Simulation summary

## Cd3IBr5 [P31m]
HSE06 with spin-orbit coupling results
proportion of conduction band edge spin polarization along one axis, HSE06 hybrid functional: 50 %
HSE06 spin splitting at the conduction band minimum: 0.000 meV
bandgap calculated using HSE06 with SOC: 3.56 eV
HSE06 spin-splitting energy ΔE at the VBM: 0.000 meV
Rashba parameter at the conduction band minimum (HSE06): 0.09 eV Å
αR (VBM, HSE06): 0.03 eV Å